Computed values

GaN (gallium(III) nitride) (space group P6₃cm) | HSE06, on the structure from r2SCAN, of the electrons alone, at long wavelengths | HSE06 birefringence: 0.167 | refractive index from the HSE06 hybrid functional: 2.016 [lab value: GaN (wurtzite, P63mc): refractive index = 2.29 (at 1240 nm)]
AsKO₇P₂ (space group C2) | HSE06, on the structure from r2SCAN, of the electrons alone, at long wavelengths | HSE06 birefringence: 0.138 | refractive index from the HSE06 hybrid functional: 1.617
La₂O₁₁Ti₄ (space group P6₃/m) | HSE06, on the structure from r2SCAN, of the electrons alone, at long wavelengths | HSE06 birefringence: 0.057 | refractive index from the HSE06 hybrid functional: 2.354
Cl₅ErRb₂ (space group Pnma) | HSE06, on the structure from r2SCAN+rVV10, of the electrons alone, at long wavelengths | HSE06 birefringence: 0.013 | refractive index from the HSE06 hybrid functional: 1.618